Computed values

## AuGaTe2 [R-3m]
PET-OMAD-S (machine-learned potential) results
bulk modulus: 76 GPa

## cubic Na3LiI4 [P-43m]
MACE-MPA-0 (machine-learned potential) results
bulk modulus: 13 GPa